DFT results

* NbW2Mo5 (I4/mmm), neutral Nb vacancy, 32-atom cell: HSE12 electronic DOS in a window of about ±0.4 eV centered on the Fermi energy 0.437 states/eV per atom
* monoclinic intermetallic PdRh3Ni (Cm, no. 8): r²SCAN electronic DOS in a window of about ±0.4 eV centered on the Fermi energy 1.574 states/eV per atom, energy of mixing ΔE_mix (reference states: Rh4Ni and Pd4Ni, both in space group I4/m) 55.10 meV/atom
* orthorhombic iron zirconium oxide Fe2ZrO5 (Cmcm, no. 63), neutral antisite Zr on the Fe sublattice, 48-atom host supercell: DD-r2SCANH calculated largest gap near EF 1.978 eV, calculated occupied-unoccupied gap 0.227 eV, net spin magnetic moment per cell 4 Bohr magnetons, highest spin moment of any atom 4.069 Bohr magnetons
* Sc2Zr2N3, (001) film, about 11 Å thick (on the ordered crystal's own axes), with Ti for the outermost Zr: r²SCAN electronic DOS in a window of about ±0.2 eV centered on the Fermi energy 0.380 states/eV per atom, spin polarization near EF 15.34 %, highest spin moment of any atom 0.719 Bohr magnetons